Calculated properties

crystal  space group  system  functional  remark  result
yttrium iron cobalt germanide (Y2FeCoGe4)  C2  -  HSE06  -  computed E_g 0.0 eV
strontium tin hafnium oxide (Sr3SnHf2O9)  P4/mmm  P = 1.5 GPa  r2SCAN  -  volume per atom 14 Å3/atom
sodium silver ruthenium chloride (NaAgRuCl6)  P312  -  HSE06  doubtful: the run may have ended in a false, metastable or unconverged electronic or spin state  computed E_g 0.0 eV
LiAlSe2  I-42d  -1.6% uniaxial strain along [100]  LDA  -  CBM effective mass 0.38 m_0